DFT results

With r2SCAN+U and HSE06, we obtain for FeCa2TeO6 [P-1] a frequency of the strongest IR mode of 417 cm^-1, an absolute infrared intensity of the most intense band of 933 km/mol, a total infrared intensity of 6753 km/mol and a highest polar LO phonon frequency of 776 cm^-1.

Calculations on Cr3InMg2S8 [R-3m] with r2SCAN and HSE06 yield a frequency of the strongest IR mode of 369 cm^-1, an absolute infrared intensity of the most intense band of 1255 km/mol, a total infrared intensity of 5056 km/mol and a highest polar LO phonon frequency of 407 cm^-1.

With r2SCAN+U and HSE06, we obtain for alluaudite-type NaMn3H2P3O12 a frequency of the strongest IR mode of 2409 cm^-1, an absolute infrared intensity of the most intense band of 8409 km/mol, a total infrared intensity of 22930 km/mol and a highest polar LO phonon frequency of 2550 cm^-1.

With r2SCAN+rVV10 and r2SCAN, we obtain for defect chalcopyrite cadmium selenogallate a frequency of the strongest IR mode of 237 cm^-1, an absolute infrared intensity of the most intense band of 482 km/mol, a total infrared intensity of 1304 km/mol and a highest polar LO phonon frequency of 274 cm^-1.

Calculations on Co2MgBaF8 [P-1] with r2SCAN+U and HSE06 yield a frequency of the strongest IR mode of 418 cm^-1, an absolute infrared intensity of the most intense band of 557 km/mol, a total infrared intensity of 2852 km/mol and a highest polar LO phonon frequency of 559 cm^-1.

Calculations on TiZrCuO5 [P2_12_12_1] with r2SCAN and HSE06 yield a frequency of the strongest IR mode of 575 cm^-1, an absolute infrared intensity of the most intense band of 1437 km/mol, a total infrared intensity of 10173 km/mol and a highest polar LO phonon frequency of 830 cm^-1.

With r2SCAN+rVV10 and r2SCAN, we obtain for LaSrAsTe [R3m] a frequency of the strongest IR mode of 141 cm^-1, an absolute infrared intensity of the most intense band of 750 km/mol, a total infrared intensity of 1200 km/mol and a highest polar LO phonon frequency of 197 cm^-1.

Calculations on Sr2CuAs2O8 [C2/m] with r2SCAN and HSE06 yield a frequency of the strongest IR mode of 747 cm^-1, an absolute infrared intensity of the most intense band of 1396 km/mol, a total infrared intensity of 5733 km/mol and a highest polar LO phonon frequency of 924 cm^-1.

With r2SCAN+rVV10 and r2SCAN, we obtain for stannite Cu2ZnSiTe4 [I-42m] a frequency of the strongest IR mode of 324 cm^-1, an absolute infrared intensity of the most intense band of 403 km/mol, a total infrared intensity of 975 km/mol and a highest polar LO phonon frequency of 358 cm^-1.

With r2SCAN+U and HSE06, we obtain for K2TiF5 [Pnma] a frequency of the strongest IR mode of 472 cm^-1, an absolute infrared intensity of the most intense band of 392 km/mol, a total infrared intensity of 2026 km/mol and a highest polar LO phonon frequency of 640 cm^-1.

With r²SCAN, we obtain for MoLuO4Br [P-1] a frequency of the strongest IR mode of 722 cm^-1, an absolute infrared intensity of the most intense band of 1434 km/mol, a total infrared intensity of 5601 km/mol and a highest polar LO phonon frequency of 981 cm^-1.

Calculations on zinc monoxide [P6_3mc] with r²SCAN yield a frequency of the strongest IR mode of 392 cm^-1, an absolute infrared intensity of the most intense band of 671 km/mol, a total infrared intensity of 1014 km/mol and a highest polar LO phonon frequency of 562 cm^-1. In the lab, ZnO (hexagonal, P63mc) shows a zone-centre LO phonon of 72 meV (300 K).

Calculations on CdBeTe2 [Pmc21] with r2SCAN+rVV10 and r2SCAN yield a frequency of the strongest IR mode of 365 cm^-1, an absolute infrared intensity of the most intense band of 361 km/mol, a total infrared intensity of 1101 km/mol and a highest polar LO phonon frequency of 478 cm^-1.

With r2SCAN+U and HSE06, we obtain for TiTaO4 [P21/c] a frequency of the strongest IR mode of 324 cm^-1, an absolute infrared intensity of the most intense band of 1286 km/mol, a total infrared intensity of 9438 km/mol and a highest polar LO phonon frequency of 821 cm^-1.

Calculations on ZnPSeS2 [C2/m] with r2SCAN+rVV10 and r2SCAN yield a frequency of the strongest IR mode of 561 cm^-1, an absolute infrared intensity of the most intense band of 481 km/mol, a total infrared intensity of 1561 km/mol and a highest polar LO phonon frequency of 590 cm^-1.

With r2SCAN+U and HSE06, we obtain for WGa2MnO8 [Cmmm] a frequency of the strongest IR mode of 552 cm^-1, an absolute infrared intensity of the most intense band of 3664 km/mol, a total infrared intensity of 15852 km/mol and a highest polar LO phonon frequency of 840 cm^-1.

With r²SCAN, we obtain for ScCaS2F [P4/nmm] a frequency of the strongest IR mode of 210 cm^-1, an absolute infrared intensity of the most intense band of 984 km/mol, a total infrared intensity of 2948 km/mol and a highest polar LO phonon frequency of 472 cm^-1.

Calculations on YMoO3 [Pnma] with r2SCAN+U and HSE06 yield a frequency of the strongest IR mode of 527 cm^-1, an absolute infrared intensity of the most intense band of 854 km/mol, a total infrared intensity of 4354 km/mol and a highest polar LO phonon frequency of 688 cm^-1.

With r2SCAN+rVV10 and r2SCAN, we obtain for ditin trioxide [C2/m] a frequency of the strongest IR mode of 406 cm^-1, an absolute infrared intensity of the most intense band of 932 km/mol, a total infrared intensity of 3952 km/mol and a highest polar LO phonon frequency of 705 cm^-1.

With r2SCAN+U and HSE06, we obtain for sodium iron carbonate phosphate [P2_1/m] a frequency of the strongest IR mode of 1533 cm^-1, an absolute infrared intensity of the most intense band of 1151 km/mol, a total infrared intensity of 6910 km/mol and a highest polar LO phonon frequency of 1588 cm^-1.

Calculations on γ-Sr2GeSe4 with r2SCAN+rVV10 and r2SCAN yield a frequency of the strongest IR mode of 184 cm^-1, an absolute infrared intensity of the most intense band of 202 km/mol, a total infrared intensity of 1274 km/mol and a highest polar LO phonon frequency of 293 cm^-1.

With r²SCAN, we obtain for phenakite-type GaLiSiO4 a frequency of the strongest IR mode of 914 cm^-1, an absolute infrared intensity of the most intense band of 793 km/mol, a total infrared intensity of 4332 km/mol and a highest polar LO phonon frequency of 1054 cm^-1.

With r2SCAN+U and HSE06, we obtain for Fe2HfF8 [I-42m] a frequency of the strongest IR mode of 468 cm^-1, an absolute infrared intensity of the most intense band of 1259 km/mol, a total infrared intensity of 3403 km/mol and a highest polar LO phonon frequency of 598 cm^-1.

Calculations on FeTlO3 [Pnma] with r2SCAN+U and HSE06 yield a frequency of the strongest IR mode of 292 cm^-1, an absolute infrared intensity of the most intense band of 942 km/mol, a total infrared intensity of 5203 km/mol and a highest polar LO phonon frequency of 618 cm^-1.